r2SCAN+rVV10 predicts that the reaction MoOF3* + H2 → MoHOF2* + HF on disordered RuO2 layer on Ru(0001), with 3.8 OH per nm² (a model of ruthenium's native oxide), carrying the product of O-H* + MoOF4 → O-MoOF3* + HF (1.57 nm² cell) (remark: one patch of a glass that a learned potential made) has a Bader charge of the reacting Mo atom at the transition state of 2.74 e and a Bader charge of the reacting F atom at the transition state of -0.72 e.